[r2SCAN with HSE06 band edges] zircon (ZrSiO4), boron at the zirconium position (remark: the host's gap may be too narrow; the carriers probably lie mostly on the host's atoms; this method missed its lab check): (2+/3+) defect level above the top of the valence band = 0.58 eV, (2+/3+) defect level below the bottom of the conduction band = 5.87 eV
[r2SCAN molecular dynamics] surface obtained by adding 13.5 F atoms per nm² to pristine Si(100) with tilted dimers in p(2×2) order, one impact of a neutral 25 eV H atom, incidence along the surface normal, impact parameter 0.72 Å with respect to F at height 1.0 Å and 1.81 Å with respect to Si at depth 0.2 Å, surface temperature 0 K, depth counted downward from the top host atom (remark: one trajectory, not a mean): E_kin of the slab at 44.7 fs = 1.47 eV, E_kin of the slab at 86 fs = 1.45 eV
[DFT (r2SCAN)] Ge in Fd-3m, N on Ge's site at the Lomer edge dislocation, Burgers vector 1/2⟨110⟩, line along ⟨110⟩, glide plane (001), core structure: 5/7 ring, one defect per 16.1 Å of line (remark: the crystal between the cell's cores is strongly sheared): d_min(N–X) in bulk, X = any neighboring atom, charge state +1 = 2.13 angstrom, q_Löwdin(N), bulk, defect charge +1 = -0.63 e
[PBEsol on HSE06 geometries] 4H-SiC in P63mc, B on Si's site next to Mg on Si's site, 4H polytype, charge -2, spin 1/2, on the quasi-cubic site of Si and the quasi-cubic site of Si, about C1 symmetry, nucleus: Mg with 4 C at 2.07 to 2.20 Å, part of the defect, 2.2 Å from the atom with the most spin (remark: the isotropic part lacks core polarization): A_iso(²⁵Mg) = 0.04 MHz, anisotropic ²⁵Mg hyperfine coupling constant b (A∥ = a + 2b) = -3.02 MHz